According to r²SCAN+rVV10 with HSE06 band edges, hexagonal MoS₂ (0001)/AlPO₄ (0001) has a hole barrier from MoS₂ into AlPO₄ of 2.62 eV and an electron barrier from AlPO₄ into MoS₂ of -3.77 eV.
According to r²SCAN+rVV10, TiO₂ (112) [I4₁/amd]/BiOCl (001) has an ideal work of separation of 0.526 J m-2, a closest atomic contact across the interface of 2.71 Å and an interface dipole of 0.203 eV.
At the r²SCAN+rVV10 with HSE06 band edges level, Fm-3m Au(110) on Pnma LaRhO3(001) (remark: this method failed a lab check: a barrier's change between two metals on one substrate) shows a φ_Bn of 1.16 eV and a φ_Bp of 0.989 eV.
At the r²SCAN+rVV10 level, P2/c ZnWO4(010) on Pn-3m SiC2N4(100) shows a closest atomic contact across the interface of 1.71 Å.